Calculated properties

compound; space group; system; method; remark; result
Al4AsB2Sb5; P3m1, no. 156; -; DFT (PBEsol); -; incompressibility 65 GPa
Ag2Ti; P6/mmm, no. 191; -; DFT (PBEsol); -; bulk resistivity at room temperature 28 uOhm cm
NaCaCdBi; F-43m; -; DFT-LDA; -; volume 26 Å3/atom
PtTa; Cmcm, no. 63; (010) biaxial strain, ε = +1.5%; HSE06 hybrid DFT; without LO-TO splitting; highest phonon wavenumber at q = 0 (without LO–TO splitting) 179 cm^-1
Ca3GeO8Sr3; C2/m, no. 12; -; vdW-DF; doubtful: it includes the strain energy of another functional's geometry; E_form -2.9 eV per atom
InO2PS2; P1, no. 1; -; HSE06 hybrid DFT; -; "mass per unit volume 3.034 g/cm³; average distance from each atom to its closest neighbor 1.788 Å; a-axis lattice constant 5.445 Å; lattice parameter b 5.617 Å; lattice constant c 5.670 Å; mean In-site bond distance (CN = 2) 2.077 Å"
B2GeO6Pb; R-3, no. 148; -; HSE06 hybrid DFT; -; E_form -2.0 eV per atom
Al2Te3; Cm, no. 8; -; r2SCAN meta-GGA; -; "relative permittivity ε_r (electronic contribution, averaged over directions) 6.884; long-wavelength index of refraction (isotropic average) 2.624"
VIr2Zn; P4/mmm; -; PET-MAD-S 1.6 (machine-learned potential); -; lowest ω_opt(Γ) (< 0 if imaginary) 85.30 cm^-1
NbO3Sr; R-3c, no. 167; -; HISS; -; calculated electronic band gap 0.0 eV
Al2As3In2P; P3m1, no. 156; (10-10) biaxial strain, ε = -2.4%; DD-RSH-CAM; -; calculated E_g (direct) 1.728 eV
Si6TaVZr; P2, no. 3; -; SCAN+rVV10; -; average DOS within approximately ±0.2 eV of the Fermi level 0.254 states/eV per atom
BiLiMg; R-3m, no. 166; -; PET-OMat-S (machine-learned potential); -; volume 27 Å3/atom
LiSe2Y; P-3m1, no. 164; -; PET-OMAD-S+D3(BJ) (machine-learned potential); -; lowest ω_opt(Γ) (< 0 if imaginary) 128.7 cm^-1
Al5N2P2As; R3m; -; PET-OMat-S (machine-learned potential); -; "stiffness matrix element C44 37.61 GPa; Voigt-Reuss-Hill Poisson ratio ν_VRH 0.312; calculated Vickers hardness (empirical relation) 6.201 GPa; v_L (polycrystal) 7.120 km/s; transverse elastic wave velocity in the polycrystal 3.725 km/s; θ_D from elastic constants 484.2 K"
GaLuNb2O8; Cm, no. 8; -; DFT (PBEsol); doubtful; orientationally averaged effective hole mass (harmonic average) 2.687 m₀